{"compound": "AlB3N4", "space_group": "Pmm2", "system": "under 1.5 GPa", "method": "PBE+D3", "computed E_gap [eV]": 2.39}